Simulation summary

According to PBEsol on r2SCAN+rVV10 geometries, a zero-bias MIM junction of FE Hf0.5Zr0.5O2(111) (Pca2_1) with Ru(0001) on both sides (6-cation-plane ordered-alloy film, hcp Ru electrodes strained to the film's in-plane lattice, abrupt monodomain model, P referenced to cubic fluorite, top electrode's interfacial plane replaced by W, polarization directed toward the top interface) (remark: not checked against measurements; the film became distorted at an interface) has a shift of the electron Schottky barrier at the upper interface relative to the unmodified interface of -0.68 eV.